{"compound": "PdF3", "space_group": "R-3c, no. 167", "method": "rev-vdW-DF2", "remark": "open d shells are described poorly without a U", "closest F–F separation [angstrom]": 2.836, "shortest F-Pd interatomic distance [angstrom]": 2.025}
{"compound": "rutile-type ZnF2", "method": "rev-vdW-DF2", "closest F–F separation [angstrom]": 2.638, "shortest F-Zn interatomic distance [angstrom]": 2.038, "closest Zn–Zn separation [angstrom]": 3.165}
{"compound": "NiF3", "space_group": "R-3, no. 148", "method": "rev-vdW-DF2", "remark": "open d shells are described poorly without a U", "closest F–F separation [angstrom]": 2.603, "shortest F-Ni interatomic distance [angstrom]": 1.842}